DFT results

At the LAK on r²SCAN geometries level, an O atom (bonded to 2 In and 1 Zn; 2.88 Å from the defect) at interstitial H (charge -1; as H on metal; nearest metals Ga at 1.7 Å, In at 2.0 Å, In at 2.7 Å, Ga at 3.1 Å and Ga at 3.1 Å) in InGaZnO₄ (amorphous, quench rate = 270 K/ps) (remark: such values missed their lab check; a learned potential made the glass; usually not the lowest form at this charge) shows a C_Q(¹⁷O) of 5.19 MHz.

According to r²SCAN, an O atom (bonded to 2 In and 1 Zn; 3.18 Å from the defect) at interstitial H (charge -1; as H on metal; nearest metals Zn at 1.7 Å, Zn at 1.7 Å, In at 3.0 Å, In at 3.2 Å and Ga at 3.3 Å) in amorphous InGaZnO_x (In/Ga/Zn molar ratio 3/1/2) (remark: such values missed their lab check; a learned potential made the glass; the structure isn't a minimum in HSE06; usually not the lowest form at this charge; includes a lasting rearrangement of the glass) has a C_Q(¹⁷O) of 4.03 MHz and a η (EFG) of 0.83.

According to LAK on r²SCAN geometries, an O atom (bonded to 1 In, 1 Ga and 1 Zn; to 2 In and 1 Ga without the defect; 2.75 Å from the defect) at an O vacancy holding two H (charge +2; as one H on metal and a hydroxyl; the missing O was bonded to 2 In, 1 Ga and 1 Zn; nearest metals Zn at 2.0 Å, Ga at 2.1 Å, In at 2.5 Å, In at 2.9 Å and Ga at 3.2 Å) in amorphous In-Ga-Zn oxide (In:Ga:Zn = 1:2:1) (remark: such values missed their lab check; a learned potential made the glass) has a C_Q(¹⁷O) of 3.33 MHz.

According to HSE06 on r²SCAN geometries, an O atom (bonded to 3 Ga at 1.88 to 1.95 Å) (the lower in coupling of 2 such) in amorphous In-Ga oxide (In:Ga = 1:5) (defect-free, quenched sample 2) (remark: such values missed their lab check; a learned potential made the glass) has a C_Q(¹⁷O) of 4.38 MHz.